| formula | space group | functional | result |
|---|---|---|---|
| Tl5Cu14Se10 | C2/m | r2SCAN meta-GGA | DOS-weighted average of E − EF over occupied Se 4p states -3.69 eV |
| Pd5Cu6Au | Immm | r2SCAN meta-GGA | ε2^inter(3 eV) 9.6; ε2^inter(5 eV) 5.8 |